First-principles data

bare NiSi(010), in the setting Pnma, whose b is the shortest axis, surface Ni atom (bonded to H and 5 Si, and to Al of the adsorbate; 0.2 Å above the adsorbate-free surface's top heavy atom) beside intact adsorbed AlH3(NMe3), coverage 0.89 per nm² by RPBE ΔSCF on r2SCAN+rVV10 geometries (remark: its lab check passed, but had no case like this; the thin slab distorts; the surface is metastable, as it has a lower form; its calibration, in a metal, may not carry over; at best metastable, as a reacted form is lower) → E_B(Ni 2p3/2) (E_F = 0, calibrated to one experimental line) 853.16 eV
amorphous Ta2O5 with 4.7 OH per 100 Å² of surface, reaction O-[C4H12NSi]* + Ru(EtCp)2 → O-Ru(EtCp)* + [C4H12NSi]EtCp (Ru(EtCp)2 = bis(ethylcyclopentadienyl)ruthenium) at a full inhibitor layer of bis(dimethylamino)dimethylsilane (bound by SiMe2(NMe2)2 + H* → SiC4H12N* + C2H7N; 3.1 per nm²), 10 Pa gas pressure, 1.27 nm² cell by transition-state theory on HSE06-D3(BJ)//r2SCAN+rVV10 (remark: not checked against measurements; from a constrained structure, not a true saddle; one patch of a glass that a learned potential made; the final products' energy is unknown; the slab has a lower form; with estimated vibrations) → log10 of the site-normalised net rate (s⁻¹) at 150 °C, parallel reactions not considered -68.0, log10 of the site-normalised net rate (s⁻¹) at 250 °C, parallel reactions not considered -55.5, log10 of the site-normalised net rate (s⁻¹) at 350 °C, parallel reactions not considered -46.9
surface reaction Ta(NH)I3(a) → Ta(NH)I2(a) + I(a) on the N termination of ε-TaN(10-11) by rev-vdW-DF2 (remark: an earlier saddle may be higher; a reactant or product has no intact minimum) → TS Ta···I distance (bond cleavage) 3.79 angstrom, transition-state imaginary-mode wavenumber with immobile slab atoms, sign dropped 4 cm⁻¹, net adsorbate charge at the transition state from Bader analysis -0.64 e
gaseous PtOBr2, name: dibromooxoplatinum by ωB97M-V//ωB97X-D3(BJ) → weight of O-centered 2p orbitals in the relaxed anion's excess-electron orbital 62 %, weight of Pt-centered 5d orbitals in the relaxed anion's excess-electron orbital 34 %, root-mean-square orbital radius r_rms of the excess electron (relaxed anion) 1.4 angstrom
antimonselite (Sb2Se3), silicon replacing antimony (Si_Sb), at the 4c position, 5 × Se at ⟨d⟩ = 2.84 Å by r2SCAN+rVV10 with HSE06 band edges (remark: a lower state may be missing; this method missed its lab check) → maximum stable charge state 1 e
α-quartz SiO2(0001) surface with 9.7 geminal OH groups per nm², etch step (*O)2SiF(OH) + HF(g) + NH3(g) → (*O)2SiF2 + H2O(g) + NH3(g) (HF replacing OH, with NH3 as the proton's relay), periodic slab with a lateral area of 1.44 nm² by HSE06-D3(BJ)//r2SCAN+rVV10 (remark: not checked against measurements; a lower adsorbed state, with the proton already passed, may exist; a proton is already shared or passed in the adsorbed state) → simultaneous adsorption energy of both reactant molecules (below zero when bound) -1.22 eV
Si(100)-(2×1) with the dangling bond of every dimer atom saturated by one H, Ga atom (in C2H6Ga; bonded to 2 C, and to Si of the surface) of reacted GaMe3 (split into C2H6Ga (on Si) and CH3 (on Si)), θ = 0.85 nm⁻² by PBEsol ΔSCF on r2SCAN+rVV10 geometries (remark: not checked against measurements; other products may be lower) → ΔE_B(Ga 2p3/2) with Ga bonded to 3 C in gas-phase GaMe3 as zero -1.24 eV
gaseous Zn(tBu)2⁺, doublet, cation of: bis(tert-butyl)zinc by ωB97X-D3(BJ) → ZPE 6.544 eV
one W atom on a free-standing graphene monolayer with a divacancy and 4 substitutional N at its rim by RPBE on r2SCAN+rVV10 geometries (remark: the same calculation in r2SCAN+rVV10 missed its lab check) → maximum binding energy over all sites, relative to the free atom (positive = bound) 6.52 eV, energy at the penetration transition state, referenced to the free atom -5.85 eV, relative energy of the deepest site (zero: adatom on pristine sheet) -6.47 eV, energy change from an adatom on the pristine sheet to the transition state for crossing the sheet -5.80 eV
zinc-blende GaP (space group F-43m), O on P's site, in its lowest form at each charge by HSE06 hybrid DFT (remark: not checked against measurements) → lowest principal value of the elastic dipole tensor for q = -1, E_F = E_VBM (positive = expansive) -15.3 eV, elastic dipole tensor, middle principal component, q = -1, E_F at VBM, positive if the defect expands the lattice -11.0 eV, P_max(q = -1, E_F = E_VBM), largest eigenvalue of the elastic dipole tensor (positive = expansion) 0.6 eV
Ru(0001) with one hcp-bound O atom per four top-layer Ru atoms (2×2 periodicity), surface Ru atom (bonded to O and 9 Ru, and to N of the adsorbate; 1.0 Å below the adsorbate-free surface's top heavy atom; one of 2 alike) beside the adsorbed product of the step Hf(NMe2)4 → Hf(NMe2)3* + NMe2*, θ = 0.99 nm⁻² by PBEsol ΔSCF on r2SCAN+rVV10 geometries (remark: its lab check passed, but had no case like this; the product may have lower forms) → E_B(Ru 3d5/2) (E_F = 0, calibrated to one experimental line) 280.22 eV, Ru 3d5/2 binding energy shift relative to the substrate peak 0.23 eV
bare (0001) face of cobalt, reaction [C6H5N]H* + Hf(NMe2)4 → [C6H5N]Hf(NMe2)3* + HNMe2 (Hf(NMe2)4 = tetrakis(dimethylamido)hafnium) at a full inhibitor layer of aniline (bound by aniline → C6H6N* + ½ H2; 2.0 per nm²), less one molecule per cell,, 10 Pa gas pressure, 1.47 nm² cell by transition-state theory on optB88-vdW//r2SCAN+rVV10 (remark: not checked against measurements; with estimated vibrations) → log10 of the site-normalised net rate (s⁻¹) at 150 °C, parallel reactions not considered 2.7, log10 of the site-normalised net rate (s⁻¹) at 250 °C, parallel reactions not considered 1.3, log10 of the site-normalised net rate (s⁻¹) at 350 °C, parallel reactions not considered 0.2
gaseous Cr(CO)5⁺, doublet, cation of: pentacarbonylchromium by ωB97X-D3(BJ) (remark: a ground state's spin is unsure) → minimum center–ligand bond length r(Cr–C) 1.972 angstrom, longest Cr–C distance from the central atom to a ligand 1.996 angstrom, θ_min(C–Cr–C) 85 deg, largest C–Cr–C bond angle 177 deg
amorphous Si3N4 with 4.3 NH2 and 4.3 NH per nm², reaction C5HF6O2* + H* → Hhfac at a full inhibitor layer of hexafluoroacetylacetone (enol) (bound by Hhfac + NH2* → C5HO2F6* + NH3; 1.7 per nm²), 1.16 nm² cell by rev-vdW-DF2//r2SCAN+rVV10 (remark: r2SCAN+rVV10 missed its lab check on layers' densities and losses; its edge-sharing tetrahedra may be unusually reactive; one patch of a glass that a learned potential made; the slab has a lower form) → activation barrier 3.54 eV, reaction energy excluding product desorption 3.11 eV, reaction energy including product desorption 3.77 eV, product desorption energy 0.66 eV
chlorine substituting for oxygen in amorphous InGaZnO4 with a low density of 5.53 g/cm³, original O-site coordination: Ga, Zn and In at 1.85, 1.93 and 2.14 Å, respectively by HSE06 (relaxed in HSE06) (remark: a learned potential made the glass; not checked against measurements; one site in one model; the ion has left its site, so it's more like an interstitial near a neutral vacancy; includes a lasting rearrangement of the glass) → transition level (1+/1-) below E_c -0.21 eV
La-doped tetragonal (P42/nmc) Hf0.5Zr0.5O2 with La on 6.25% of cation sites and compensating vacancies on 1.56% of O sites, epitaxially strained to the (111) plane of the polar phase at 0% biaxial strain, in its own lowest-energy orientation, single Hf15Zr15La2O63 SQS by DFT-LDA (remark: the same calculation in r2SCAN+rVV10 missed its lab check; the tetragonal cell is distorted, and is tetragonal only on average) → energy relative to the polar o-phase (Pca2_1) film 6.2 meV per formula unit